Computed values

CrGe2 (P6222) / DFT (r2SCAN) / hole effective mass m_h* harmonically averaged over directions: 1.362 m₀
KRb2F3 (I4/mmm) / DFT (LDA) (remark: doubtful: it relaxed to a cell whose proportions differ from the given one's by over 8%) / hole effective mass m_h* harmonically averaged over directions: 4.192 m₀